DFT (LDA) gives the rubidium zinc phosphide RbZnP (P-6m2) a formation energy per atom of -0.45 eV/atom.

SG4 gives RbPbCl3 (rubidium lead trichloride) (R-3c) a formation energy per atom of -1.43 eV/atom.

PET-MAD-S 1.6 (machine-learned potential) gives ordered YAs0.5Sb0.5 (P-3m1) a formation energy per atom of -1.54 eV/atom.

DFT-PBEsol gives intermetallic Fe2CoNi (P-6m2) a formation energy per atom of 0.06 eV/atom.